Simulation summary

We ran TASK on a neutral Bi monovacancy (V_Bi) in BiN₉ [P1̄] (40-atom cell) and found that its total spin magnetic moment of the cell is 2.998 μ_B and its highest spin moment of any atom is 0.371 μ_B.
When Ir substituting for Co in CoPO4 [Pnma] (1 in 8) is calculated with DFT (PBEsol) (remark: not the ground state), the total spin magnetic moment of the cell is 28 μ_B and the highest spin moment of any atom is 2.874 μ_B.
When a Ba substitutional on La (Ba_La) in La₂O₇Sn₂ [Fd3̄m] (1 in 8) is calculated with r2SCAN+D3(BJ)-ATM (remark: doubtful: the moment doesn't fit the electron count, so bands are partly filled on this k-mesh), the total spin magnetic moment of the cell is 0.738 μ_B and the highest spin moment of any atom is 0.066 μ_B.
We ran rSCAN on a neutral Cd monovacancy (V_Cd) (site 1 of 2) in CdS [P6₃mc] (32-atom cell) and found that its total spin magnetic moment of the cell is 1.998 μ_B and its highest spin moment of any atom is 0.303 μ_B.
We ran r2SCAN meta-GGA on a Mo substitutional on vanadium (Mo_V) in Mg₃O₄V [Pm3̄m] (1 in 4) and found that its total spin magnetic moment of the cell is 0.959 μ_B and its highest spin moment of any atom is 2.564 μ_B.
We ran BEEF-vdW on a S substitutional on Se (S_Se) in Lu₂MnSe₄ spinel (6.25% S) and found that its total spin magnetic moment of the cell is 20 μ_B and its highest spin moment of any atom is 4.284 μ_B.
We ran TASK on P substituting for O (site 1 of 3) in NaH3N2C2O3 [P21/m] (1 in 12) and found that its total spin magnetic moment of the cell is 1.002 μ_B and its highest spin moment of any atom is 0.454 μ_B.
We ran PBEsol+U on a vanadium substitutional on Si in β-O₇Si₂Y₂ (1 in 6) and found that its total spin magnetic moment of the cell is 0.999 μ_B and its highest spin moment of any atom is 0.969 μ_B.
We ran r2SCAN+rVV10 on an In substitutional on Sn (In_Sn) (site 2 of 2) in Hf₃S₅Se₅Sn₂ [P3m1] (1 in 6) (remark: doubtful: the moment doesn't fit the electron count, so bands are partly filled on this k-mesh) and found that its total spin magnetic moment of the cell is 0.750 μ_B and its highest spin moment of any atom is 0.189 μ_B.
We ran r2SCAN+D3(BJ)-ATM on an Ir substitutional on Nb (Ir_Nb) (6-fold site) in Dion–Jacobson phase CsNb₃O₁₀Sr₂ (1 in 6) and found that its total spin magnetic moment of the cell is 2 μ_B and its highest spin moment of any atom is 0.887 μ_B.
When V substituting for Si in Bi4Si3O12 [I-43d] (1 in 6) is calculated with PBEsol+U, the total spin magnetic moment of the cell is 0.998 μ_B and the highest spin moment of any atom is 0.970 μ_B.
We ran DFT (PBEsol) on a neutral O monovacancy (v_O) (next to 1 Co and 1 V) in CoK₂O₇V₂ [P4̄2₁m] (24-atom cell) and found that its total spin magnetic moment of the cell is 4 μ_B and its highest spin moment of any atom is 2.240 μ_B.